At the DFT-r2SCAN level, tetragonal Ba2In4GaSn3 intermetallic (space group P-4m2) shows a calculated band gap of 0.00 eV.

At the GW (G₀W₀@r2SCAN) level, SrGa2Se4 (space group Cccm) shows a calculated band gap of 3.34 eV.

According to DFT-r2SCAN, monoclinic Ti5Co2 intermetallic (space group C2/c) has a calculated band gap of 0.00 eV.

According to DFT-HSE06, La3IrS2 (space group Immm) has a calculated band gap of 0.00 eV.